Computed values

formula	system	theory	ionization energy [eV]
PSi	2D slab, ε_biax = +1% in plane	DFT (r2SCAN)	5.99